Formula, System, Method, Remark, Result
pristine TiN(100), "tricarbonyl(cycloheptatriene)molybdenum adsorbed on a full inhibitor layer of ethanol (bound by EtOH → C2H5O* + ½ H2; 6.7 per nm²), A = 1.78 nm² per cell", r2SCAN+rVV10, its electronic state is in doubt, smallest adsorbate–inhibitor H–H separation 2.22 Å; z-position of the precursor Mo relative to the top heavy atom of the undisturbed layer 3.8 Å; net Bader charge of the adsorbed molecule -0.02 e
"AlN(0001), with NH2 on three in four of the top Al atoms and NH3 on the rest", "reaction Mo(PhEt)2 → Mo(PhEt)* + PhEt (Mo(PhEt)2 = bis(ethylbenzene)molybdenum), 1.00 nm² cell, gas at 10 Pa", transition-state theory on HSE06-D3(BJ)//r2SCAN+rVV10, "r2SCAN+rVV10 missed its lab check on sticking probabilities; a higher saddle may lie on the way; a lower path may exist; an unconfirmed saddle; from a constrained structure, not a true saddle; the polar slab has an unscreened field", Arrhenius activation energy of the reaction from the adsorbed state at 250 °C 2.12 eV; log10(k/s⁻¹) from the adsorbed state at 250 °C -6.2
clean Ru(0001) surface, "bis(ethylcyclopentadienyl)ruthenium adsorbed on a full inhibitor layer of chlorotrimethylsilane (bound by SiMe3Cl → SiC3H8Cl* + ½ H2; 2.5 per nm²), less one molecule per cell,, A = 1.57 nm² per cell", rev-vdW-DF2//r2SCAN+rVV10, "not checked against measurements; a better pose may have been missed; includes a rearrangement of the surface; the inhibitors move aside, over an unknown barrier", molecular adsorption energy (negative if bound) -0.29 eV
a-Si3N4 with 4.3 NH2/nm² and 4.3 NH/nm², "reaction [C6H5O]* + HfCl4 → Cl* + [C6H5O]HfCl3 at a full inhibitor layer of phenol (bound by phenol → C6H5O* + H*; 1.7 per nm²), 1.16 nm² supercell, gas pressure 10 Pa", transition-state theory on r2SCAN+rVV10, not checked against measurements; its edge-sharing tetrahedra may be unusually reactive; one patch of a glass that a learned potential made; the slab has a lower form; with estimated vibrations, log10 of the frequency factor for reaction of the adsorbed molecule in s⁻¹ at 250 °C 13.1; log10(k/s⁻¹) from the adsorbed state at 250 °C -7.5
"methylated amorphous SiO2 (a model of SiOCH), with 2.8 Si-CH3 and 1.4 OH per nm²", "reaction O-H* + Ir(MeCp)(chd) → O-Ir(MeCp)(chd·H)* (Ir(MeCp)(chd) = (1,3-cyclohexadiene)(methylcyclopentadienyl)iridium), 1.45 nm² cell", HSE06-D3(BJ)//r2SCAN+rVV10, not checked against measurements; one patch of a glass that a learned potential made; the slab may have a lower form, ΔE_rxn (separated reactants → adsorbed products) -0.56 eV
amorphous Ta2O5 with 4.7 OH per nm², "reaction O-H* + Mo(MeCp)(CO)2(NO) → O-Mo(CO)2(NO)* + MeCpH (Mo(MeCp)(CO)2(NO) = dicarbonyl(methylcyclopentadienyl)(nitrosyl)molybdenum), 1.27 nm² cell, gas at 10 Pa", transition-state theory on rev-vdW-DF2//r2SCAN+rVV10, this method missed its lab check on sticking probabilities; an upper limit; one patch of a glass that a learned potential made; the slab has a lower form, Arrhenius activation energy of the reaction from the adsorbed state at 250 °C 1.09 eV; log10(k/s⁻¹) from the adsorbed state at 250 °C 2.7; log10 of the probability of reaction per gas-surface collision at 250 °C -6.6
clean Pt(111) surface, "tris(acetylacetonato)ruthenium adsorbed, A = 1.67 nm² per cell", RPBE//r2SCAN+rVV10, not checked against measurements; its electronic state is in doubt; the adsorbed molecule has a nearly broken bond, molecular adsorption energy (negative if bound) 1.84 eV
"amorphous WO3 slab with 4.1 OH per nm², standing in for the native oxide on W, on which O-H* + MoOF4 → O-MoOF3* + HF has taken place", "reaction MoOF3* + H2 → MoHF3(OH)*, 1.46 nm² supercell, gas pressure 10 Pa", transition-state theory on rev-vdW-DF2//r2SCAN+rVV10, "not checked against measurements; from a constrained structure, not a true saddle; one patch of a glass that a learned potential made; the precursor's own reaction is doubtful; with estimated vibrations", log10(k/s⁻¹) from the adsorbed state at 250 °C -9.0
clean W(110) surface, "reaction [C4H9S]* + Al(iBu)3 → iBu* + [C4H9S]Al(iBu)2 (Al(iBu)3 = triisobutylaluminium) at a full inhibitor layer of butanethiol (bound by BuSH → C4H9S* + ½ H2; 6.1 per nm²), 1.48 nm² supercell, gas pressure 10 Pa", transition-state theory on rev-vdW-DF2//r2SCAN+rVV10, "not checked against measurements; an inhibitor lifts off the surface, over an unknown barrier; from a constrained structure, not a true saddle; with estimated vibrations", log10(k/s⁻¹) from the adsorbed state at 250 °C -44.1
clean Cu(111) surface, "reaction Rh(acac)3 → Rh(acac)2* + acac* (Rh(acac)3 = tris(acetylacetonato)rhodium), A = 1.48 nm² per cell", r2SCAN+rVV10, not checked against measurements, "ΔE, separated reactants → adsorbed products, annealed surface -2.52 eV"
Ge(100)-(2×1):H with one H per dimer atom, "reaction Ge-H* + MoOCl4 → Ge-MoOCl3* + HCl, 1.28 nm² supercell, gas pressure 10 Pa", transition-state theory on optB88-vdW//r2SCAN+rVV10, r2SCAN+rVV10 missed its lab check on sticking probabilities; an electron probably moves on adsorption; the path was followed in a higher electronic state; with estimated vibrations, "log10 of the site-normalised net rate (s⁻¹) at 150 °C, parallel reactions not considered 0.3; log10 of the site-normalised net rate (s⁻¹) at 250 °C, parallel reactions not considered 0.5; log10 of the site-normalised net rate (s⁻¹) at 350 °C, parallel reactions not considered 0.4; log10 of the site-normalised net rate (s⁻¹) at 450 °C, parallel reactions not considered 0.4"
"SiC (4H polytype, (0001) surface, one H bound to each top Si)", "reaction Si-H* + MoF6 → Si-MoF5* + HF, 0.98 nm² supercell, gas pressure 10 Pa", transition-state theory on rev-vdW-DF2//r2SCAN+rVV10, this method missed its lab check on sticking probabilities; an electron probably moves on adsorption; its electronic state is in doubt; on the hexagonally stacked one of this polytype's two terraces; with estimated vibrations, "log10 of the site-normalised net rate (s⁻¹) at 150 °C, parallel reactions not considered -27.8; log10 of the site-normalised net rate (s⁻¹) at 250 °C, parallel reactions not considered -22.5; log10 of the site-normalised net rate (s⁻¹) at 350 °C, parallel reactions not considered -18.9; log10 of the site-normalised net rate (s⁻¹) at 450 °C, parallel reactions not considered -16.2"